Simulation summary

[r²SCAN+rVV10 shifted to the HSE06 gap] Na3Sr2PaSe6 (space group C2/m): n∞ = 2.24, electronic contribution to the dielectric constant = 5.02, real part of the complex refractive index at 589 nm = 2.38, optical birefringence (λ → ∞) = 0.051, birefringence (λ = 589 nm) = 0.060, V-number = 10
[DFT-r2SCAN] WNi (space group P2_1/m): product of resistivity and electron mean free path along the least favourable axis = 13.5 ×10⁻¹⁶ Ω m²